Computed values

crystal & case & theory & remark & adsorption energy difference from the bare surface (positive if weaker) [eV] \\
\hline
Si2H6 adsorbed on Si-terminated CoSi2(111) precovered with 4.0 (Cp) per nm² & 1.49 nm² cell & RPBE//rev-vdW-DF2 & the same calculation in rev-vdW-DF2 missed its lab check on clean surfaces; the layer has a lower arrangement that the search missed; the clean surface's cell may differ in width & 0.07 \\